Simulation summary

Formula & Space group & System & Theory & Remark & Result \\
\hline
In3La10Sb3 & P-62m, No. 189 & neutral antimony self-interstitial, simulation box of 32 atoms & GGA-PBEsol & - & N(E) within ~0.4 eV of EF 1.115 states/eV per atom \\
PtPd3Au2 & P4/mmm & neutral Pd-on-Au antisite, 24-atom cell & GGA-PBEsol & - & N(E) within ~0.4 eV of EF 1.196 states/eV per atom \\
AlZr3C2 MAX phase & - & oxygen replacing carbon, O doping level: 25% & GGA-PBEsol & - & N(E) within ~0.4 eV of EF 0.385 states/eV per atom \\
NiTi2B2 & P4/mbm, No. 127 & manganese replacing nickel, 1/8 substitution & GGA-PBEsol & - & N(E) within ~0.4 eV of EF 0.614 states/eV per atom \\
In3PtTi12 & P4/mmm, No. 123 & neutral indium vacancy (site 2 of 2), simulation box of 32 atoms & r²SCAN+rVV10 & - & N(E) within ~0.4 eV of EF 1.367 states/eV per atom \\
CuAg4 & P4/mmm, No. 123 & - & HISS & - & N(E) within ~0.4 eV of EF 0.231 states/eV per atom \\
GaZrSe & P4/nmm, No. 129 & phosphorus replacing selenium, 1/8 substitution & r²SCAN & - & N(E) within ~0.4 eV of EF 0.389 states/eV per atom \\
Sc4As3Se & Cmmm, No. 65 & iodine replacing selenium, 1/4 substitution & HISS & - & N(E) within ~0.4 eV of EF 0.239 states/eV per atom \\
Al3Ni2Co6Rh & Fmmm, No. 69 & neutral aluminum-on-cobalt antisite (next to 4 Al, 4 Co and 4 Ni), simulation box of 36 atoms & GGA-PBEsol & doubtful: it relaxed to a cell whose proportions differ from the given one's by over 8% & N(E) within ~0.4 eV of EF 1.143 states/eV per atom; spin polarization P close to the Fermi level -44.15 %; net spin magnetization integrated over the cell 22.52 μB; maximum site-projected spin moment 1.272 μB \\
Nb12InSb3 & Pmmm & neutral C interstitial, 32-atom cell & LDA & doubtful: the average over energy may be far from the value at the Fermi level itself, and can even change the other way & N(E) within ~0.4 eV of EF 0.742 states/eV per atom \\
TaMoS3Te & P2/m & - & r²SCAN+rVV10 & - & N(E) within ~0.4 eV of EF 0.451 states/eV per atom \\
TaS2 & R-3m, No. 166 & aluminum replacing tantalum, 1/8 substitution & GAM & - & N(E) within ~0.4 eV of EF 0.386 states/eV per atom \\
Rh3Ir3Mo2 & P-6m2, No. 187 & copper replacing iridium, 1/9 substitution & r²SCAN+rVV10 & - & N(E) within ~0.4 eV of EF 0.722 states/eV per atom \\
W3Ta5 & P4/mmm, No. 123 & neutral tungsten-on-tantalum antisite (site 2 of 3), simulation box of 32 atoms & r²SCAN+rVV10 & - & N(E) within ~0.4 eV of EF 0.827 states/eV per atom \\
La2Rh3Co2B4 & Fmmm & neutral Rh-on-La antisite, 33-atom cell & WC & - & N(E) within ~0.4 eV of EF 0.373 states/eV per atom \\
AlZr3CN & P-3m1, No. 164 & - & HSEsol & - & N(E) within ~0.4 eV of EF 0.310 states/eV per atom \\
Pt5Rh6Ta & Cmmm, No. 65 & neutral tantalum-on-platinum antisite (site 2 of 3), simulation box of 36 atoms & GGA-PBEsol & - & N(E) within ~0.4 eV of EF 1.051 states/eV per atom \\
In3AuCo2Ni4 & Pm, No. 6 & - & HSE & - & N(E) within ~0.4 eV of EF 0.343 states/eV per atom; spin polarization P close to the Fermi level -15.09 %; maximum site-projected spin moment 2.238 μB \\
Hf6C & P-31m, No. 162 & boron replacing carbon, 1/4 substitution & r²SCAN & - & N(E) within ~0.4 eV of EF 0.773 states/eV per atom \\
Y2MgS3 & P-3m1, No. 164 & - & LDA & doubtful & N(E) within ~0.4 eV of EF 0.256 states/eV per atom \\
Ta2BaNaO6 & Cmmm, No. 65 & neutral tantalum vacancy, simulation box of 30 atoms & GGA-PBEsol & - & N(E) within ~0.4 eV of EF 0.607 states/eV per atom \\
Ag3Cu4 & Fmmm & - & GGA-PBEsol & doubtful & N(E) within ~0.4 eV of EF 0.306 states/eV per atom \\
AlNi4 & C2/m, No. 12 & lead replacing aluminum, 1/6 substitution & BLYP & - & N(E) within ~0.4 eV of EF 1.300 states/eV per atom \\
C15 Cr2Ti & - & indium replacing titanium, 1/8 substitution & OFR2 & - & N(E) within ~0.4 eV of EF 0.772 states/eV per atom \\
Pb3La5Sb & P63/mcm, No. 193 & neutral antimony vacancy, simulation box of 36 atoms & r²SCAN & - & N(E) within ~0.4 eV of EF 0.754 states/eV per atom \\
Cr6UP4 & P-6m2, No. 187 & - & BEEF-vdW & - & N(E) within ~0.4 eV of EF 1.247 states/eV per atom \\
GaZnCuY3Mg3 & P3, No. 143 & neutral gallium self-interstitial, simulation box of 27 atoms & WC & - & N(E) within ~0.4 eV of EF 0.631 states/eV per atom \\
LaBa3O4 & P-1, No. 2 & chlorine replacing oxygen (next to 4 Ba and 2 La), 1/16 substitution & GGA-PBEsol & - & N(E) within ~0.4 eV of EF 0.270 states/eV per atom \\
AlCu4Y2Ge3 & C222, No. 21 & antimony replacing germanium (5-fold site), 1/9 substitution & r²SCAN & - & N(E) within ~0.4 eV of EF 0.295 states/eV per atom \\
GaAg14Ge & Amm2, No. 38 & neutral silver vacancy (site 7 of 7), simulation box of 32 atoms & HSE & - & N(E) within ~0.4 eV of EF 0.259 states/eV per atom \\
La5Pb3S & P63/mcm & Sb substituting for Pb, 1 in 12 & r²SCAN & - & N(E) within ~0.4 eV of EF 0.652 states/eV per atom \\
Pt4SnSe10 & P-3m1, No. 164 & neutral selenium-on-platinum antisite (site 2 of 2), simulation box of 45 atoms & TASK & - & N(E) within ~0.4 eV of EF 0.110 states/eV per atom \\